Simulation summary

According to vdW-DF2, Mo2Re2S5Se3 in Pm has a DOS near E_F (about ±0.4 eV) of 0.428 states/eV per atom.

According to DFT-PBEsol, VWPd4 in P4/mmm has a DOS near E_F (about ±0.4 eV) of 0.849 states/eV per atom.

According to DFT (r2SCAN), S substituting for As (next to 6 In) in In5AlAs3Sb3 in Amm2 (1 in 12) (remark: doubtful: the cells may differ in a second way, such as a distortion that only some of them made, so their differences needn't come from the stated change) has a DOS near E_F (about ±0.4 eV) of 0.340 states/eV per atom.

According to DFT (LDA), Y4InS2 in P21/m has a DOS near E_F (about ±0.4 eV) of 0.644 states/eV per atom.

According to HSE06+D3(BJ), an antimony-for-tantalum substitution (site 1 of 2) in 4Hb-tantalum disulfide (substituted fraction x = 1/12) has a DOS near E_F (about ±0.4 eV) of 0.438 states/eV per atom.

According to optPBE-vdW, a neutral missing tellurium atom (next to 1 Hf and 2 Ta) in HfTaSe₂Te₂ in P-1, triclinic (24-atom host supercell) has a DOS near E_F (about ±0.4 eV) of 0.459 states/eV per atom.

According to BEEF-vdW, a neutral missing palladium atom (14-fold site) in Pd₅Cu₅B₂ in F-43m, cubic (24-atom host supercell) has a DOS near E_F (about ±0.4 eV) of 0.320 states/eV per atom.

According to HISS, a neutral zirconium-on-titanium antisite defect (site 2 of 2) in ZrTiN₂ in P-3m1, trigonal (48-atom host supercell) has a DOS near E_F (about ±0.4 eV) of 0.289 states/eV per atom.

At the DFT (LDA) level, SrNi₂Ge in P6₃/mmc, hexagonal shows a DOS near E_F (about ±0.4 eV) of 0.627 states/eV per atom.

At the HSE12s level, Au substituting for Hg in Na3HgF6 in R3 (1 in 4) (remark: doubtful: the average over energy may be far from the value at the Fermi level itself, and can even change the other way) shows a DOS near E_F (about ±0.4 eV) of 0.331 states/eV per atom.

According to hybrid DFT (HSE06), a neutral Ti vacancy (site 3 of 4) in Ti4WAl2C3 in R3m (40-atom cell) has a DOS near E_F (about ±0.4 eV) of 0.353 states/eV per atom.

According to HSE06+D3(BJ), an antimony-for-tellurium substitution (site 2 of 2) in Pt₂S₂SeTe in P3m1, trigonal (substituted fraction x = 1/6) (remark: doubtful: it relaxed to a cell whose proportions differ from the given one's by over 8%) has a DOS near E_F (about ±0.4 eV) of 0.119 states/eV per atom.

At the TM level, Ta₂CoNi₅Al₄ in I4/mmm, tetragonal (remark: doubtful: the average over energy may be far from the value at the Fermi level itself, and can even change the other way) shows a DOS near E_F (about ±0.4 eV) of 0.695 states/eV per atom.

At the r2SCAN+SOC level, a neutral missing indium atom (5-fold site) in RbIn₄ in I4/mmm, tetragonal (25-atom host supercell) shows a DOS near E_F (about ±0.4 eV) of 0.394 states/eV per atom.

According to DFT (r2SCAN), neutral interstitial carbon in Au₈In in C2/m, monoclinic (27-atom host supercell) has a DOS near E_F (about ±0.4 eV) of 0.280 states/eV per atom.

According to vdW-DF2, La2VIr4Si3 in P-4m2 has a DOS near E_F (about ±0.4 eV) of 0.676 states/eV per atom, a spin polarization P close to the Fermi level of -3.49 % and a max. atomic spin moment m_s of 0.504 μB.

According to hybrid DFT (HSE06), Ag substituting for Co in L10 CoPt in P4/mmm (1 in 16) has a DOS near E_F (about ±0.4 eV) of 0.391 states/eV per atom, a spin polarization P close to the Fermi level of -45.68 %, a net magnetic moment of the simulation cell (spin only) of 38.21 μB and a max. atomic spin moment m_s of 2.413 μB.

At the optB88-vdW level, a neutral indium self-interstitial in La₅InTe₄ in I4/m, tetragonal (30-atom host supercell) shows a DOS near E_F (about ±0.4 eV) of 0.517 states/eV per atom.

At the DFT-PBEsol level, Co₂NiAu₆Ga₆ in R3, rhombohedral shows a DOS near E_F (about ±0.4 eV) of 0.617 states/eV per atom and a CoAu₂Ga₂–NiAu₂Ga₂ mixing energy (P3m1 endmembers as reference) of -0.565 meV/atom.

According to BLYP, pentatitanium trisilicide in P6₃/mcm, hexagonal has a DOS near E_F (about ±0.4 eV) of 0.745 states/eV per atom.

At the OFR2 level, PtPd3Te8 in C2/m shows a DOS near E_F (about ±0.4 eV) of 0.465 states/eV per atom.

At the DFT-PBEsol level, a sulfur-for-selenium substitution (next to 3 Mg and 3 Sc) in MgScSe₂ in P-3m1, trigonal (substituted fraction x = 1/18) shows a DOS near E_F (about ±0.4 eV) of 0.343 states/eV per atom.

According to r2SCAN+SOC, BaAuZn₂Ge in I4mm, tetragonal has a DOS near E_F (about ±0.4 eV) of 0.358 states/eV per atom.

At the DFT-PBEsol level, an aluminum-for-gallium substitution in CaRh₂GaSi in I4mm, tetragonal (substituted fraction x = 1/5) shows a DOS near E_F (about ±0.4 eV) of 0.401 states/eV per atom.